First-principles data

- Au3Ba4 (space group C2/m): r2SCAN average distance from Au to its 6 nearest neighbors 3.315 Å